| crystal | space group | theory | result |
|---|---|---|---|
| BiGaLa₄N | Cmcm | r2SCAN+rVV10 | plasma frequency ωp 1.95 eV; rms band velocity at the Fermi level 2.41 ×10⁵ m/s; resistivity–mean free path product (ρλ) 35.1 ×10⁻¹⁶ Ω m²; ωp,min 1.67 eV; maximum Drude plasma frequency 2.33 eV; ρ0λ along the best axis 26.9 ×10⁻¹⁶ Ω m² |
| ordered Hf₀.₂₅Zr₀.₇₅ | Imm2 | r²SCAN | imaginary dielectric function ε2 (interband only) at 3 eV 18; imaginary dielectric function ε2 (interband only) at 5 eV 8.5 |
| C₁₇H₈F₃N₅ | P1̄ | r2SCAN+rVV10 shifted to the HSE06 gap | direct absorption edge (α = 10 μm⁻¹) 1.56 eV; theoretical maximum power conversion efficiency of a 0.5 μm thick solar cell from direct absorption 21.7 % |
| GaMnBa₂S₅ | Cmc2₁ | r2SCAN+rVV10 | b-axis electron effective mass 0.68 m0; me* along a 7.2 m0 |
| RuFeS₂ | P4̄m2 | r2SCAN+rVV10 | average Bader volume per Fe atom 11.0 Å^3; average Bader volume per Ru atom 16.5 Å^3; average Bader volume per S atom 21.2 Å^3 |
| PtLa₂SrO₅ | P4/mbm | r²SCAN | electron DOS effective mass 1.4 m0; conduction-band effective DOS at 300 K 4.2e+19 cm^-3; energy offset of the second conduction band from the first 0.00 eV; hole effective mass mh* 2.4 m0; mdh* 2.6 m0; valence-band effective DOS at 300 K 1.1e+20 cm^-3 |
| NbIrP | Pnma | r²SCAN | plasma frequency ωp 1.39 eV; rms band velocity at the Fermi level 1.93 ×10⁵ m/s; resistivity–mean free path product (ρλ) 56.1 ×10⁻¹⁶ Ω m²; ωp,min 1.15 eV; maximum Drude plasma frequency 1.64 eV; ρ0λ along the best axis 39.6 ×10⁻¹⁶ Ω m² |
| BiI₃O₉ | P2₁/c | r²SCAN | convex hull distance ΔE_hull 0.0 meV/atom; energy of cohesion 2.95 eV per atom; density 5.98 g cm⁻³; DFT+SOC formation energy -0.463 eV per atom |